Q: What does r²SCAN give for the (11-28) surface of La2PdAs2 (P63/mmc)?
A: The ionisation energy is 3.4 eV.